ordered In0.125Ga0.875Se (space group P-42m) / DFT (LDA) (remark: doubtful: it includes the strain energy of another functional's geometry) / InSe–GaSe mixing energy (I4/mcm endmembers as reference) 20.40 meV atom⁻¹